First-principles data

According to r2SCAN, Pd₈AuSb₂ (Cm) has a ħω_p of 3.84 eV, an rms band velocity at the Fermi level of 4.54 ×10⁵ m/s, a λ × ρ0 of 16.4 ×10⁻¹⁶ Ω m², a lowest Drude plasma frequency of 3.20 eV, a highest plasma frequency ωp in any direction of 4.51 eV and a ρλ along the most favorable axis of 12.5 ×10⁻¹⁶ Ω m².
According to r2SCAN, YCoNi₂ (R3̄m) has a ħω_p of 2.77 eV, an rms band velocity at the Fermi level of 2.12 ×10⁵ m/s, a λ × ρ0 of 17.3 ×10⁻¹⁶ Ω m², a lowest Drude plasma frequency of 2.70 eV, a highest plasma frequency ωp in any direction of 2.90 eV and a ρλ along the most favorable axis of 16.9 ×10⁻¹⁶ Ω m².
At the r2SCAN level, SrPd6Al12 (R-3m) shows a ħω_p of 2.09 eV, an rms band velocity at the Fermi level of 3.95 ×10⁵ m/s, a λ × ρ0 of 49.6 ×10⁻¹⁶ Ω m², a lowest Drude plasma frequency of 1.96 eV, a highest plasma frequency ωp in any direction of 2.32 eV and a ρλ along the most favorable axis of 38.8 ×10⁻¹⁶ Ω m².
At the r2SCAN level, FeCoNiZn (F-43m) shows a ħω_p of 6.44 eV, an rms band velocity at the Fermi level of 9.71 ×10⁵ m/s, a λ × ρ0 of 12.6 ×10⁻¹⁶ Ω m² and a current spin polarisation P of 99 %.
According to r²SCAN+U, Cu₂MnCr₃O₈ (R3̄m) has a ħω_p of 0.45 eV, an rms band velocity at the Fermi level of 0.84 ×10⁵ m/s, a λ × ρ0 of 217 ×10⁻¹⁶ Ω m², a lowest Drude plasma frequency of 0.39 eV, a highest plasma frequency ωp in any direction of 0.55 eV and a ρλ along the most favorable axis of 151 ×10⁻¹⁶ Ω m².
At the r2SCAN level, Hf2NbPt (P4/mmm) shows a ħω_p of 5.63 eV, an rms band velocity at the Fermi level of 5.49 ×10⁵ m/s, a λ × ρ0 of 8.86 ×10⁻¹⁶ Ω m², a lowest Drude plasma frequency of 4.29 eV, a highest plasma frequency ωp in any direction of 6.19 eV and a ρλ along the most favorable axis of 7.38 ×10⁻¹⁶ Ω m².
According to r2SCAN, LaPd₃O₄ (Pm3̄n) has a ħω_p of 2.37 eV, an rms band velocity at the Fermi level of 2.59 ×10⁵ m/s and a λ × ρ0 of 24.6 ×10⁻¹⁶ Ω m².
According to r2SCAN, Ti₅Al₂C₂N (R3̄m) has a ħω_p of 2.96 eV, an rms band velocity at the Fermi level of 3.28 ×10⁵ m/s, a λ × ρ0 of 20.5 ×10⁻¹⁶ Ω m², a lowest Drude plasma frequency of 1.92 eV, a highest plasma frequency ωp in any direction of 3.36 eV and a ρλ along the most favorable axis of 16.1 ×10⁻¹⁶ Ω m².
According to r2SCAN, CaBiO₃ (R3̄) has a ħω_p of 0.56 eV, an rms band velocity at the Fermi level of 1.50 ×10⁵ m/s, a λ × ρ0 of 245 ×10⁻¹⁶ Ω m², a lowest Drude plasma frequency of 0.17 eV, a highest plasma frequency ωp in any direction of 0.67 eV and a ρλ along the most favorable axis of 169 ×10⁻¹⁶ Ω m².
According to r2SCAN, Ru₂Si (C2/m) has a ħω_p of 4.12 eV, an rms band velocity at the Fermi level of 3.71 ×10⁵ m/s, a λ × ρ0 of 11.7 ×10⁻¹⁶ Ω m², a lowest Drude plasma frequency of 2.34 eV, a highest plasma frequency ωp in any direction of 4.97 eV and a ρλ along the most favorable axis of 8.68 ×10⁻¹⁶ Ω m².
At the r2SCAN level, Mg₂Ag₇Sn₂ (C2/m) shows a ħω_p of 5.53 eV, an rms band velocity at the Fermi level of 9.07 ×10⁵ m/s, a λ × ρ0 of 15.8 ×10⁻¹⁶ Ω m², a lowest Drude plasma frequency of 4.57 eV, a highest plasma frequency ωp in any direction of 6.13 eV and a ρλ along the most favorable axis of 13.6 ×10⁻¹⁶ Ω m².
According to r2SCAN, SrNi₁₀P₆ (Pnma) has a ħω_p of 1.56 eV, an rms band velocity at the Fermi level of 1.50 ×10⁵ m/s, a λ × ρ0 of 33.4 ×10⁻¹⁶ Ω m², a lowest Drude plasma frequency of 1.29 eV, a highest plasma frequency ωp in any direction of 1.87 eV and a ρλ along the most favorable axis of 25.6 ×10⁻¹⁶ Ω m².
According to r2SCAN, Rh2Cu5 (C2/c) has a ħω_p of 2.88 eV, an rms band velocity at the Fermi level of 2.20 ×10⁵ m/s, a λ × ρ0 of 14.4 ×10⁻¹⁶ Ω m², a lowest Drude plasma frequency of 2.45 eV, a highest plasma frequency ωp in any direction of 3.15 eV and a ρλ along the most favorable axis of 12.5 ×10⁻¹⁶ Ω m².
According to r2SCAN, CaNi₆Cu₆ (Immm) has a ħω_p of 3.95 eV, an rms band velocity at the Fermi level of 3.43 ×10⁵ m/s, a λ × ρ0 of 11.5 ×10⁻¹⁶ Ω m², a lowest Drude plasma frequency of 3.29 eV, a highest plasma frequency ωp in any direction of 4.31 eV and a ρλ along the most favorable axis of 9.71 ×10⁻¹⁶ Ω m².
According to r2SCAN, ordered Ba₀.₅Ca₀.₅Au₅ (Pmmm) has a ħω_p of 5.14 eV, an rms band velocity at the Fermi level of 8.06 ×10⁵ m/s, a λ × ρ0 of 16.2 ×10⁻¹⁶ Ω m², a lowest Drude plasma frequency of 4.06 eV, a highest plasma frequency ωp in any direction of 6.77 eV and a ρλ along the most favorable axis of 10.3 ×10⁻¹⁶ Ω m².
According to r2SCAN, Rh₂Ge (Pnma) has a ħω_p of 2.94 eV, an rms band velocity at the Fermi level of 2.38 ×10⁵ m/s, a λ × ρ0 of 14.9 ×10⁻¹⁶ Ω m², a lowest Drude plasma frequency of 2.76 eV, a highest plasma frequency ωp in any direction of 3.21 eV and a ρλ along the most favorable axis of 12.9 ×10⁻¹⁶ Ω m².
According to r²SCAN+rVV10, La₃Y₃ScSe₈ (R3̄m) has a ħω_p of 3.51 eV, an rms band velocity at the Fermi level of 5.27 ×10⁵ m/s, a λ × ρ0 of 22.9 ×10⁻¹⁶ Ω m², a lowest Drude plasma frequency of 3.48 eV, a highest plasma frequency ωp in any direction of 3.53 eV and a ρλ along the most favorable axis of 22.6 ×10⁻¹⁶ Ω m².
At the r2SCAN level, B19′ ZrCu martensite shows a ħω_p of 2.98 eV, an rms band velocity at the Fermi level of 2.64 ×10⁵ m/s, a λ × ρ0 of 15.6 ×10⁻¹⁶ Ω m², a lowest Drude plasma frequency of 2.63 eV, a highest plasma frequency ωp in any direction of 3.39 eV and a ρλ along the most favorable axis of 12.1 ×10⁻¹⁶ Ω m².
At the r2SCAN level, TmMn₄Al₈ (I4/mmm) shows a ħω_p of 2.61 eV, an rms band velocity at the Fermi level of 3.73 ×10⁵ m/s, a λ × ρ0 of 28.3 ×10⁻¹⁶ Ω m², a lowest Drude plasma frequency of 2.31 eV, a highest plasma frequency ωp in any direction of 3.14 eV and a ρλ along the most favorable axis of 19.3 ×10⁻¹⁶ Ω m².
At the r2SCAN level, La₂PdGe (Amm2) shows a ħω_p of 1.80 eV, an rms band velocity at the Fermi level of 3.22 ×10⁵ m/s, a λ × ρ0 of 54.0 ×10⁻¹⁶ Ω m², a lowest Drude plasma frequency of 1.00 eV, a highest plasma frequency ωp in any direction of 2.34 eV and a ρλ along the most favorable axis of 35.1 ×10⁻¹⁶ Ω m².
According to r2SCAN, Hf₃C₂P (P6₃/mmc) has a ħω_p of 4.25 eV, an rms band velocity at the Fermi level of 6.73 ×10⁵ m/s, a λ × ρ0 of 18.4 ×10⁻¹⁶ Ω m², a lowest Drude plasma frequency of 1.76 eV, a highest plasma frequency ωp in any direction of 5.05 eV and a ρλ along the most favorable axis of 13.0 ×10⁻¹⁶ Ω m².
According to r2SCAN, Ti5NbC5 (C2/m) has a ħω_p of 3.26 eV, an rms band velocity at the Fermi level of 3.69 ×10⁵ m/s, a λ × ρ0 of 18.4 ×10⁻¹⁶ Ω m², a lowest Drude plasma frequency of 3.11 eV, a highest plasma frequency ωp in any direction of 3.48 eV and a ρλ along the most favorable axis of 16.4 ×10⁻¹⁶ Ω m².
According to r2SCAN, ZrFeAl (Imma) has a ħω_p of 3.59 eV, an rms band velocity at the Fermi level of 3.83 ×10⁵ m/s, a λ × ρ0 of 15.5 ×10⁻¹⁶ Ω m², a lowest Drude plasma frequency of 2.77 eV, a highest plasma frequency ωp in any direction of 4.07 eV and a ρλ along the most favorable axis of 12.5 ×10⁻¹⁶ Ω m².
According to r2SCAN, Ni₆SnAs (P4/mmm) has a ħω_p of 2.91 eV, an rms band velocity at the Fermi level of 2.79 ×10⁵ m/s, a λ × ρ0 of 17.2 ×10⁻¹⁶ Ω m², a lowest Drude plasma frequency of 2.51 eV, a highest plasma frequency ωp in any direction of 3.09 eV and a ρλ along the most favorable axis of 15.4 ×10⁻¹⁶ Ω m².
At the r2SCAN level, Ta7Fe6 (R-3m) shows a ħω_p of 2.37 eV, an rms band velocity at the Fermi level of 2.05 ×10⁵ m/s, a λ × ρ0 of 20.7 ×10⁻¹⁶ Ω m², a lowest Drude plasma frequency of 1.48 eV, a highest plasma frequency ωp in any direction of 2.70 eV and a ρλ along the most favorable axis of 16.3 ×10⁻¹⁶ Ω m².
At the r2SCAN level, HfNb₂Si (Cmcm) shows a ħω_p of 3.12 eV, an rms band velocity at the Fermi level of 2.96 ×10⁵ m/s, a λ × ρ0 of 17.0 ×10⁻¹⁶ Ω m², a lowest Drude plasma frequency of 2.63 eV, a highest plasma frequency ωp in any direction of 3.44 eV and a ρλ along the most favorable axis of 14.7 ×10⁻¹⁶ Ω m².
At the r²SCAN+U level, Bi₂NiRhO₆ (P2₁/c) shows a ħω_p of 1.35 eV, an rms band velocity at the Fermi level of 1.97 ×10⁵ m/s, a λ × ρ0 of 56.0 ×10⁻¹⁶ Ω m², a lowest Drude plasma frequency of 1.06 eV, a highest plasma frequency ωp in any direction of 1.57 eV and a ρλ along the most favorable axis of 42.9 ×10⁻¹⁶ Ω m².
According to r2SCAN, LaMn10Si2 (C2) has a ħω_p of 1.49 eV, an rms band velocity at the Fermi level of 1.29 ×10⁵ m/s, a λ × ρ0 of 31.8 ×10⁻¹⁶ Ω m², a lowest Drude plasma frequency of 1.21 eV, a highest plasma frequency ωp in any direction of 1.70 eV and a ρλ along the most favorable axis of 25.1 ×10⁻¹⁶ Ω m².
At the r2SCAN level, La₃Ir₂Si₄ (C2/m) shows a ħω_p of 2.82 eV, an rms band velocity at the Fermi level of 4.29 ×10⁵ m/s, a λ × ρ0 of 28.0 ×10⁻¹⁶ Ω m², a lowest Drude plasma frequency of 2.42 eV, a highest plasma frequency ωp in any direction of 3.10 eV and a ρλ along the most favorable axis of 24.4 ×10⁻¹⁶ Ω m².
At the r2SCAN level, YAl2 (P63/mmc) shows a ħω_p of 2.87 eV, an rms band velocity at the Fermi level of 3.63 ×10⁵ m/s, a λ × ρ0 of 22.8 ×10⁻¹⁶ Ω m², a lowest Drude plasma frequency of 1.99 eV, a highest plasma frequency ωp in any direction of 3.22 eV and a ρλ along the most favorable axis of 18.7 ×10⁻¹⁶ Ω m².
According to r2SCAN, TiRhIrZn (F4̄3m) has a ħω_p of 2.20 eV, an rms band velocity at the Fermi level of 5.43 ×10⁵ m/s and a λ × ρ0 of 56.9 ×10⁻¹⁶ Ω m².
At the r2SCAN level, Y₄AlSi₄ (C2/m) shows a ħω_p of 2.78 eV, an rms band velocity at the Fermi level of 3.74 ×10⁵ m/s, a λ × ρ0 of 25.9 ×10⁻¹⁶ Ω m², a lowest Drude plasma frequency of 2.48 eV, a highest plasma frequency ωp in any direction of 3.25 eV and a ρλ along the most favorable axis of 19.3 ×10⁻¹⁶ Ω m².